formula  system  theory  remark  E_rxn (non-interacting products minus non-interacting reactants) [eV]  reaction energy from separated reactants to adsorbed products [eV]
Si(110), with one H on each top Si atom  etch step (*Si)(*SiH)2Si• + Br2(g) → (*Si)(*SiH)2SiBr + Br(g) (the dangling bond taking Br from Br2), 1.25 nm² cell  HSE06-D3(BJ)//r2SCAN+rVV10 with a ωB97M-V cluster correction  not checked against measurements; without the halogen atom's spin-orbit coupling  -1.68  -2.00